Simulation summary

Bi2OS2 (space group P4/nmm); HSE06, with r2SCAN's spin-orbit correction; computed photodiode band gap: 0.69 eV
Ag2BeGeS4 (space group I-4); HSE06, with r2SCAN's spin-orbit correction; computed photodiode band gap: 2.65 eV
beta-AgVO3 (space group Cm); HSE06, with r2SCAN's spin-orbit correction (remark: relaxed again to an a axis 11% shorter than its try's); computed photodiode band gap: 3.33 eV
CsPbI3 (space group Pnma, #62); HSE06, with r2SCAN's spin-orbit correction; computed photodiode band gap: 2.48 eV
anticotunnite Cs2Se; HSE06, with r2SCAN's spin-orbit correction; computed photodiode band gap: 3.00 eV
BiScO4 (space group P2/c, #13), wavelength: 248, thickness: 2000, diameter: 50, bias: 3, gap: HSE06, bands: hse06; HSE06, with r2SCAN's spin-orbit correction; computed photodiode band gap: 2.62 eV
Zn2AlO2N (space group Pca21, #29), wavelength: 405, thickness: 400, diameter: 20, bias: 0.8, gap: HSE06, bands: semilocal; HSE06, without spin-orbit coupling; computed photodiode band gap: 3.07 eV
ZrGeTe4 (space group Cmc21, #36); HSE06, with r2SCAN's spin-orbit correction; computed photodiode band gap: 0.65 eV
TlGaSe2 (space group I4/mcm); HSE06, with r2SCAN's spin-orbit correction; computed photodiode band gap: 0.72 eV
GePSe (space group Pnna, #52); HSE06, with r2SCAN's spin-orbit correction; computed photodiode band gap: 1.90 eV
Ca2VN3 (space group C2/c, #15); HSE06, without spin-orbit coupling; computed photodiode band gap: 2.74 eV
Li2AgPS4 (space group Pmn21, #31); HSE06, with r2SCAN's spin-orbit correction; computed photodiode band gap: 3.65 eV
Sr7HfN6 (space group Pbcn, #60); HSE06, with r2SCAN's spin-orbit correction; computed photodiode band gap: 2.04 eV
Tl2ZnSnTe4 (space group I-42m, #121); HSE06, with r2SCAN's spin-orbit correction; computed photodiode band gap: 0.71 eV
Cs2Zr(BO3)2 (space group R-3m, #166); HSE06, with r2SCAN's spin-orbit correction; computed photodiode band gap: 5.22 eV
pyrochlore Y2Ge2O7 (space group Fd-3m); HSE06, with r2SCAN's spin-orbit correction; computed photodiode band gap: 5.19 eV
TlPbCuAs2S5 (space group P-1, #2); HSE06, with r2SCAN's spin-orbit correction; computed photodiode band gap: 2.09 eV
K2NaCl3 (space group P-3m1, #164); HSE06, without spin-orbit coupling; computed photodiode band gap: 6.33 eV
NaInSe2 (space group R-3m, #166); HSE06, with r2SCAN's spin-orbit correction; computed photodiode band gap: 1.79 eV
ordered Hg0.75Zn0.25S (space group P-43m, #215); HSE06, with r2SCAN's spin-orbit correction; computed photodiode band gap: 1.01 eV
CaBi2Se4 (space group R-3m, #166); HSE06, with r2SCAN's spin-orbit correction; computed photodiode band gap: 0.61 eV
ordered Mg0.75Zn0.25O (space group Cm, #8); HSE06, without spin-orbit coupling; computed photodiode band gap: 4.32 eV
Ba2YInTe5 (space group Cmc21); HSE06, with r2SCAN's spin-orbit correction; computed photodiode band gap: 1.17 eV
InSe2 (space group C2/m, #12); HSE06, with r2SCAN's spin-orbit correction; computed photodiode band gap: 0.87 eV